Compound	Space group	Functional	Remark	Highest optical phonon frequency at Γ [cm^-1]
Y₃Au₂Ag₃	P6̄2m, hexagonal	PET-OMat-S (machine-learned potential)	without LO-TO splitting	152